## potassium tantalum lead oxide (K$_{3}$Ta$_{2}$PbO$_{9}$) in P$\bar{3}$m1, neutral antisite lead on the tantalum sublattice ($\mathrm{Pb_{Ta}}$), 30-atom cell
r2SCAN results
density of states within about 0.4 eV of the Fermi energy: 0.592 states/eV per atom

## intermetallic Ag$_{2}$Al in C2/c, (0 0 1)-oriented surface, 6.9 Å film
r2SCAN+SOC results
remark: doubtful
density of states within about 0.2 eV of the Fermi energy: 0.488 states/eV per atom

## lanthanum gold sulfide (LaAuS$_{2}$) in C2/m, (0 1 0)-oriented surface, 4.6 Å film
PBEsol results
calculated band gap: 2.14 eV

## scandium telluride (ScTe) in P4/nmm, neutral missing tellurium atom ($\mathrm{v_{Te}}$), 32-atom cell
r2SCAN results
density of states within about 0.4 eV of the Fermi energy: 0.662 states/eV per atom

## YAu4Zn3 in R-3m, Zr substituting for Y, 1 in 4
r2SCAN+SOC results
remark: doubtful: it includes the strain energy of another functional's geometry
energy of substitution: 1.11 eV

## niobium sulfide (Nb$_{3}$S$_{4}$) in P6$_{3}$/m, aluminum-for-niobium substitution ($\mathrm{Al_{Nb}}$), 1 in 12
HSE06 results
energy of substitution: 1.16 eV

## WRu2Zn in Fm-3m, (110) surface, 8.6 Å film
vdW-DF3-opt1 results
density of states within about 0.2 eV of the Fermi energy: 0.631 states/eV per atom

## Y2Pt4AgAl3 in P-4m2, Zn substituting for Al (8-fold site), 16.7% Zn
SCAN+rVV10 results
density of states within about 0.4 eV of the Fermi energy: 0.406 states/eV per atom

## Al$_{3}$Ga$_{2}$N$_{3}$P$_{2}$ in R3m
LDA results
density of states within about 0.4 eV of the Fermi energy: 0.086 states/eV per atom

## Mg5Rh2Pt in Pbam, Ni substituting for Pt, 1 in 4
vdW-DF-cx results
remark: doubtful: it includes the strain energy of another functional's geometry
energy of substitution: 1.54 eV

## intermetallic Ta$_{3}$Al, (010) film, about 10 Å thick (on the ordered crystal's own axes), with Si for the outermost Al
HSE06 results
density of states within about 0.2 eV of the Fermi energy: 0.515 states/eV per atom

## strontium nickel tin silicide (Sr$_{4}$Ni$_{4}$Sn$_{7}$Si) in Cm
HSE06 results
density of states within about 0.4 eV of the Fermi energy: 0.375 states/eV per atom
energy relative to the composition-weighted average of SrNiSi$_{2}$ and SrNiSn$_{2}$ in their Cmcm forms: 16.60 meV per atom

## intermetallic Fe$_{2}$Co, (001) film, about 12 Å thick ({110} on the underlying cubic axes), with Mn for the outermost Fe
PBEsol results
spin polarization near the Fermi level: 9.50 %
largest atomic spin magnetic moment: 2.485 Bohr magnetons

## AgBC$_{4}$N$_{4}$ in P$\bar{4}$3m, gold-for-boron substitution ($\mathrm{Au_{B}}$), 1 in 4
AM05 results
remark: doubtful: it includes the strain energy of another functional's geometry
energy of substitution: 3.42 eV

## intermetallic Mg$_{5}$Ag$_{6}$Al in C2/m
LDA results
density of states within about 0.4 eV of the Fermi energy: 0.260 states/eV per atom

## La2Rh3Co2B4 in Fmmm, neutral Rh-on-La antisite, 33-atom cell, from the pure elements
r2SCAN+rVV10 results
E$_{f}$: 1.92 eV